Calculated properties

vdW-DF2 gives ZnCl2 adsorbed on bare Cu(111) (coverage 1.14 per nm², intact) (remark: at best metastable, as a reacted form is lower in r2SCAN+rVV10) a shortest Zn(adsorbate)-Cu(surface) bond length of 2.55 Å.